Compound & Space group & System & Functional & γ$_{surf}$ [J/m^2] \\
\hline
Zr2CO & R-3m & (10-14) surface & DFT (r2SCAN) & 1.69 \\